Computed values

r²SCAN on r²SCAN+rVV10 geometries run on TiN(111) slab capped by a complete layer of NH in place of the next N plane, Cl atom (in ClH2Si; bonded to Si; accepting 2 H bonds from N) of the adsorbed product of the step N-H* + SiH2Cl2 → N-SiH2Cl* + HCl, areal coverage of 1.08 per square nanometer (remark: an idealized termination; the product may have lower forms) finished: Q_Bader of Cl (ground state) = -0.78 e
HISS run on V_SiH_3 near the interface of amorphous SiO₂ on amorphous InGaZnO₄, 1.8 Å into the a-SiO₂ from interface 1 (remark: one site in one model; includes a wider rearrangement of the stack; the same calculation in HSE06 missed its lab check) finished: trap energy ET − EV for the +3/+1 transition, with respect to the a-InGaZnO₄ valence band = 1.29 eV
harmonic transition-state theory on rev-vdW-DF2 run on the reaction Ir(cod)(Cp)* + H* → Ir(cod)* + CpH* on Ir(211) precovered with 5.5 H per nm², 1.82 nm² cell, cod: 1,5-cyclooctadiene (remark: this method missed its lab check on clean surfaces' barriers; an adsorbate's ring lies on the surface, and has nearly left its metal; the barrier may be far too high, as the path may not begin at the reactant's lowest pose; the path may rise further; the barrier may be too low, as DFT didn't follow the whole path; only an estimate, as no saddle converged; may be too fast, as any rise to the separated fragments isn't counted) finished: log10 of the forward rate coefficient in s⁻¹ per surface site at 200 °C, for unit coverages of the reactants = -3.6, log10 of the forward rate coefficient in s⁻¹ per surface site at 300 °C, for unit coverages of the reactants = -0.5, log10 of the forward rate coefficient in s⁻¹ per surface site at 400 °C, for unit coverages of the reactants = 1.6
harmonic transition-state theory on r²SCAN+rVV10//rev-vdW-DF2 run on Rh(CH₂CHCH₂)(CO)₂* + H* → Rh(CO)₂* + CH₃CHCH₂* on Rh(211) (11.2 H/nm² precoverage), 1.07 nm² surface supercell (remark: the same calculation in rev-vdW-DF2 missed its lab check on clean surfaces' barriers; the layer rearranges into a higher form than its reference, and a lower one may exist; the barrier may be too low, as DFT didn't follow the whole path; DFT didn't follow the whole path; the slab's lower magnetic state isn't used; may be too fast, as any rise to the separated fragments isn't counted) finished: log10 of the forward rate coefficient in s⁻¹ per surface site at 200 °C, for unit coverages of the reactants = 3.1, log10 of the forward rate coefficient in s⁻¹ per surface site at 300 °C, for unit coverages of the reactants = 5.0, log10 of the forward rate coefficient in s⁻¹ per surface site at 400 °C, for unit coverages of the reactants = 6.3
transition-state theory on rev-vdW-DF2//r²SCAN+rVV10 run on Ge(110), with one H on each top Ge atom, etch step (*Ge)(*GeH)2Ge(OCH3) + HF(g) → (*Ge)(*GeH)GeF(OCH3) + *GeH2 (HF breaking the Ge-Ge chain bond), 1.36 nm² cell (remark: r2SCAN+rVV10 missed its lab check on barriers) finished: base-10 logarithm of the reaction rate in s⁻¹ per unoccupied site, starting from the gaseous reactant at 1 Torr and 25 °C = -21.6, base-10 logarithm of the reaction rate in s⁻¹ per unoccupied site, starting from the gaseous reactant at 1 Torr and 250 °C = -11.1, base-10 logarithm of the reaction rate in s⁻¹ per unoccupied site, starting from the gaseous reactant at 1 Torr and 600 °C = -5.4, log10 of the forward rate constant (s⁻¹) at 25 °C, starting from the adsorbed reactant = -18.9, log10 of the forward rate constant (s⁻¹) at 250 °C, starting from the adsorbed reactant = -5.4, log10 of the forward rate constant (s⁻¹) at 600 °C, starting from the adsorbed reactant = 1.9
r²SCAN+rVV10 run on OH-functionalized amorphous Ta₂O₅ at 4.7 OH/nm², etch step *Ta + *OH + HI(g) → *Ta-I + H2O(g) (HI turning OH into H2O), r(Ta–O) 1.86, 1.90, 1.93, 1.97, 2.16 and 2.17 Å in the initial state, 1.27 nm² cell (remark: not checked against measurements; a higher saddle may lie on the way; one patch of a glass that a learned potential made; the saddle covers only a later part of the step; the saddle covers only part of the step; the surface is metastable, as it has a lower form) finished: E(TS) − E(adsorbed products) = 0.07 eV
r²SCAN on HSE06 geometries run on m-zirconium(IV) oxide, N-on-O substitution adjacent to a Hf-on-Zr substitution (NO–HfZr), charge 0, spin 1/2, on the O site with 3 Zr at a mean 2.09 Å, about C1 symmetry, nucleus: Zr with 6 O at 2.07 to 2.28 Å and 1 N at 2.12 Å, 2.12 Å from the atom with the most spin (remark: this charge is never the stable one) finished: quadrupolar coupling constant of ⁹¹Zr = -22.0 MHz, local spin population from Voronoi analysis = 0.002 electrons
HSE06 run on C interstitial near the Al₂O₃/4H-SiC(0001) interface, depth 0.5 Å in the amorphous Al₂O₃ from interface 2 with the C-face (000-1) 4H-SiC, bonds to 1 C and 3 Si when charged +2, to 2 Al, 1 C and 1 Si when charged -4 (remark: one site in one model; includes a wider rearrangement of the stack; its depth differs with its charge; this method missed its lab check; includes rebonding) finished: configuration coordinate displacement ΔQ for the +2/0 transition = 14.5 amu^½ Å